Computed values

compound  space group  case  method  remark  result  measured
PdAu3In (010)  Cmcm, orthorhombic  thickness t = 10.7 Å  HSE06  -  computed energy gap 0.00 eV  -
YB  Cmcm  (100) surface, 7.0 Å film  HSE06  -  DOS near EF (about ±0.2 eV) 0.457 states/eV per atom  -
Sr2Ag4Zn3In  C222, orthorhombic  -  r²SCAN+SOC  -  DOS near EF (about ±0.4 eV) 0.456 states/eV per atom  -
Ca2Bi2O7  Imma, orthorhombic  Ge incorporated on the Bi sublattice (site 2 of 2), site fraction 1/8  r2SCAN  -  ΔE_sub -1.32 eV  -
VW2Si6 (110)  I4/mmm, tetragonal  thickness t = 6.7 Å  optB88-vdW  -  DOS near EF (about ±0.2 eV) 0.777 states/eV per atom  -
Pd2In3  P-3m1, trigonal  Y incorporated on the Pd sublattice, x_Y = 5.56%  r²SCAN+rVV10  -  DOS near EF (about ±0.4 eV) 0.306 states/eV per atom  -
CsNaTe (100)  P4/nmm, tetragonal  thickness t = 10.5 Å  r2SCAN  -  electron affinity χ 1.37 eV  -
Nb2WCN2  P-6m2, hexagonal  S incorporated on the N sublattice, site fraction 1/8  r²SCAN+SOC  -  DOS near EF (about ±0.4 eV) 0.247 states/eV per atom  -
V2Mn3Ru3  R3m, rhombohedral  neutral Ru monovacancy (site 2 of 3), cell size N_atoms = 32  MS-PBEl  doubtful  DOS near EF (about ±0.4 eV) 0.976 states/eV per atom; spin polarization near the Fermi level 6.61 %; total magnetization of the cell 38.31 Bohr magnetons; largest local magnetic moment (spin contribution) 3.661 Bohr magnetons  -
RbTlS  P3m1, trigonal  Te incorporated on the S sublattice, site fraction 1/9  HSE06  -  a 4.421 Å; unit-cell parameter c 6.379 Å; ⟨dNN⟩ (dopant site, 6-fold coordination) 3.438 Å; relative variation of the volume per atom 1.626 %  -
Ni4CuAl3  P4/mmm  (110) surface, 6.1 Å film  PBEsol  -  E_surf 1.84 J/m²  -
FePtNi6  P-6m2, hexagonal  -  PET-OMat-S (machine-learned potential)  -  B0 188 GPa  -
In5GaSb6  Cm  As substituting for Sb (site 4 of 6), 1 in 18  PET-OMAD-S+D3(BJ) (machine-learned potential)  -  ΔE_sub -0.26 eV  -
Sr3Al2Sn2 (100)  Immm, orthorhombic  thickness t = 11.1 Å  PET-OMat-S (machine-learned potential)  -  E_surf 0.71 J/m²  -
ScRhGaAl4  P4/mmm, tetragonal  Cd incorporated on the Al sublattice, site fraction 1/16  PBEsol  -  DOS near EF (about ±0.4 eV) 0.296 states/eV per atom  -
TaPd9In2  I4/mmm, tetragonal  -  MACE-MPA-0 (machine-learned potential)  -  volume per atom 16.2 Å3/atom  -
TiBi2  Fddd  (010) surface, 10.1 Å film  LDA  -  E_vac − EF 4.45 eV  -
AlB2-type TaB2  P6/mmm  (11-20) surface, 9.3 Å film  r2SCAN  -  computed energy gap 0.00 eV  bulk TaB2 (P6/mmm): band gap = 0 eV (metallic, no gap)
Mo3Pd2N  P4132  C substituting for N, 1 in 4  r²SCAN+D3(BJ)  -  DOS near EF (about ±0.4 eV) 0.554 states/eV per atom  -
Cs2IrClBr5  I4mm, tetragonal  -  PBEsol  -  B0 12 GPa  -
Mn2Ge  P-62m  (10-10) surface, 5.6 Å film  r2SCAN  -  DOS near EF (about ±0.2 eV) 0.705 states/eV per atom; spin polarization near the Fermi level -35.96 %; largest local magnetic moment (spin contribution) 3.950 Bohr magnetons  -
Sc3AsTe2  C2/c, monoclinic  -  PET-OMAD-S (machine-learned potential)  -  Voigt–Reuss–Hill shear modulus 42.70 GPa; Young's modulus E in the Hill approximation 107.4 GPa; Poisson's ratio νH in the Hill approximation 0.258; isotropic aggregate VP 4.816 km s⁻¹; transverse sound velocity vt of the polycrystalline aggregate 2.750 km s⁻¹; Debye temperature from elastic constants 320.9 K  -
VPd5 (010)  Cmmm, orthorhombic  thickness t = 22.8 Å  HISS  -  magnetic moment per atom 0.26 μB/atom  -
PbAl2TiO6 (001)  C2/c, monoclinic  thickness t = 8.3 Å  HSE06  -  electron affinity χ 3.07 eV  -